Calculated properties

When ordered Hf0.25Zr0.75O2 (P-4m2) is calculated with PBEsol (remark: doubtful), the reciprocal of the direction-averaged inverse hole effective mass is 1.549 m_e.

We ran PBEsol on ordered In0.75Al0.25N (R3m) and found that its incompressibility is 147 GPa.

When InGaPAs (R3m) (+1.2% biaxial strain in the (0001) plane) is calculated with r2SCAN, the a-axis lattice constant is 4.138 Å, the lattice parameter c is 40.00 Å, the density ρ is 4.878 g/cm³, the mean nearest-neighbour distance is 2.491 Å, the minimum distance from Ga to its nearest neighbors is 2.445 Å and the maximum first-shell bond length around gallium is 2.509 Å.

When Au (Im-3m) is calculated with vdW-DF-cx (remark: doubtful), the electronic DOS in a window of about ±0.2 eV centered on the Fermi energy is 0.278 states/eV per atom.

When ordered Ge0.25Si0.75 (R3m) (pressurized to 2 GPa) is calculated with B3PW91, the calculated band gap E_g is 1.61 eV.

We ran LDA on zirconium disulphide (P6_3mc) and found that its V/N is 21.3 Å³/atom.

We ran PBE on GaAl2InO6 (Cm) (+2% biaxial strain in the (001) plane, other dimensions held) and found that its mean nearest-neighbour distance is 1.906 Å, its minimum distance from Al to its nearest neighbors is 1.807 Å and its maximum first-shell bond length around aluminum is 2.131 Å.

When Cr3Co3O8 (R-3m) is calculated with r2SCAN, the net magnetic moment μ is 0.21 μB per atom.

When Zn4HfSiO8 (I-4) is calculated with PBE (remark: doubtful: it includes the strain energy of another functional's geometry), the E_f is -2.06 eV/atom.

When Ge6SSe2Te3 (C2) (+1% biaxial strain parallel to (001)) is calculated with PBE, the a-axis lattice constant is 7.160 Å, the b lattice parameter is 13.08 Å, the lattice parameter c is 7.066 Å, the density ρ is 5.417 g/cm³, the mean nearest-neighbour distance is 2.665 Å and the minimum distance from Ge to its nearest neighbors is 2.466 Å.

We ran PBE+D3(BJ) on NbWSe4 (C2/m) (-1% biaxial strain in the (100) plane) and found that its calculated band gap E_g is 0.00 eV.

When ordered Cd0.5Zn0.5S (P-4m2) (ordered variant in P-4m2) is calculated with HSE06@PBE, the calculated band gap E_g is 2.35 eV.

When LuIn2GaO6 (R3) is calculated with r²SCANh, the calculated band gap E_g is 3.29 eV.

We ran PBE on ordered Hf0.5Zr0.5Si (P2_1/m) (+1% biaxial strain parallel to (001)) and found that its electronic DOS in a window of about ±0.2 eV centered on the Fermi energy is 0.243 states/eV per atom, its strain energy E_s is 2.811 meV/atom and its avg. in-plane stress (+ = tension) is 2.659 GPa.

When Co2GeS2Se (P2_1) (+2.4% biaxial strain parallel to (010)) is calculated with PBEsol, the V/N is 14.6 Å³/atom.

When Nb2AlN3 (C2/m) is calculated with PET-MAD-S 1.6 (machine-learned potential), the wavenumber of the lowest-lying optical phonon at the Brillouin zone centre (negative if imaginary) is -107.4 1/cm.